At the HSE06 level, Ba3PdO4 [I4/mmm] shows a median photon energy of the optical transitions of 8.581 eV.
According to HSE06, a (0 0 1) slab of HT-TiPtGe (d_slab = 11.2 Å) (remark: doubtful: it includes the strain energy of another functional's geometry) has a γ_surf of 2.20 J m-2.
At the PBEsol level, W4MoSi10 [C2/m] shows a ΔEf of -0.48 eV per atom.
At the MACE-MPA-0 (machine-learned potential) level, a neutral P vacancy in ScPt5P [P4/mmm] (28-atom cell, from the pure elements) shows a formation energy of 2.42 eV.
At the HSE06 level, CoAsP [P2_1/c] shows a photon energy at which the absorption coefficient reaches 10 μm⁻¹ of 1.499 eV, a reflectance R at λ = 589 nm of 44.40 %, a real refractive index (193 nm) of 1.994 and a k at 193 nm of 2.767.
According to TM, Ta2Sn [I4/mmm] has a near-Fermi-level density of states (DOS, window half-width ≈ 0.2 eV) of 0.444 states/eV per atom and a mean Fermi velocity ⟨vF⟩ of 4.997 10⁵ m/s.
At the SG4 level, Ru3PtGeSi3 [P4mm] (remark: doubtful: it includes the strain energy of another functional's geometry) shows a ΔEf of -0.54 eV per atom.
According to HSE06, Y6Ga2Se9S3 [P1] has a computed energy band gap of 2.42 eV.
Measurements on bulk YCuO2 (phase not stated) find an optical gap of 3.5 eV. At the HISS level, the (11-20) surface of 2H-YCuO2 [P63/mmc] (5.3 Å film) shows a computed energy band gap of 3.61 eV.
According to GAM, EuRh3B [R-3m] has a near-Fermi-level density of states (DOS, window half-width ≈ 0.4 eV) of 1.935 states/eV per atom, a spin polarization near the Fermi level of 67.26 % and a maximum local spin moment of 6.563 μ_B.
At the optB88-vdW level, a (11-20) slab of TlAsTe2 [R3m] (d_slab = 8.3 Å) shows an E_vac − E_CBM of 3.76 eV.
At the r2SCAN+rVV10 level, Au incorporated on the Cu sublattice (Au(Cu)) in CoCuIn2 [P4/mmm] (1 of 8 replaced) shows a near-Fermi-level density of states (DOS, window half-width ≈ 0.4 eV) of 0.359 states/eV per atom, a net μ_spin per cell of 0.000 μ_B and a maximum local spin moment of 1.235 μ_B.
According to LDA, the (10-11) surface of LaY4Al2 [R-3m] (13.5 Å film) has a WF of 3.22 eV.
At the LDA level, a (1 1 0) slab of KSrRhH6 [F-43m] (d_slab = 10.8 Å) shows an ionization potential of 5.04 eV.
At the HSE06 level, MgLaPd2Al [P4/nmm] (remark: doubtful: it includes the strain energy of another functional's geometry) shows a ΔEf of -0.89 eV per atom.
At the HSE06 level, a (1 1 1) slab of Y2FeGa6 [Fm-3m] (d_slab = 19.8 Å) (remark: doubtful) shows a WF of 4.27 eV.
According to PBEsol, TiNb2Sn [P4_2/mmc] (remark: doubtful: the average over energy may be far from the value at the Fermi level itself, and can even change the other way) has a near-Fermi-level density of states (DOS, window half-width ≈ 0.4 eV) of 1.243 states/eV per atom.
At the PBEsol+DMFT level, Lu incorporated on the Mn sublattice (Lu(Mn)) in MnFe2Si [Fm-3m] (1 of 8 replaced) shows a long-time d-shell moment in the paramagnet (maximum over sites) of 2.802 μ_B and a largest instantaneous d-electron local moment of 3.118 μ_B.
According to SevenNet-l3i5 (machine-learned potential), RuNi2Cu2Al5 [Amm2] has a mean atomic volume of 12.8 Å3/atom.
At the r²SCAN level, a (1 0 0) slab of Ga2BAs3 [I-4m2] (d_slab = 3.8 Å) shows a γ_surf of 0.57 J m-2.
At the rVV10 level, HfZrVTe6 [R3] shows a near-Fermi-level density of states (DOS, window half-width ≈ 0.4 eV) of 0.518 states/eV per atom, a spin polarization near the Fermi level of 52.80 % and a maximum local spin moment of 1.698 μ_B.
At the WC level, a neutral O vacancy in Na2Pd3O4 [Immm] (36-atom cell, from the pure elements) (remark: doubtful: it includes the strain energy of another functional's geometry) shows a formation energy of 2.96 eV.
At the r²SCAN level, Cu3AgGe2S6 [P1] shows a ΔEf of -0.38 eV per atom.
At the rVV10 level, SnGeTe3 [P-31m] shows a near-Fermi-level density of states (DOS, window half-width ≈ 0.4 eV) of 0.420 states/eV per atom.